Computed values

| Formula | Symmetry | Functional | Result |
|---|---|---|---|
| Au1 Pd1 Ti4 | P4/mmm | DFT (r2SCAN) | ħω_p 3.75 eV; root-mean-square Fermi velocity 3.80 ×10⁵ m/s; product of resistivity and mean free path 14.2 ×10⁻¹⁶ Ω m²; minimum unscreened plasma frequency 2.90 eV; largest principal plasma frequency 4.11 eV; ρ0λ along the best axis 12.3 ×10⁻¹⁶ Ω m² |
| LiInCl4 | C2/m | r2SCAN+rVV10 | average atomic basin volume of lithium from Bader analysis 3.6 Å3; average atomic basin volume of indium from Bader analysis 13.6 Å3; average atomic basin volume of chlorine from Bader analysis 30.1 Å3 |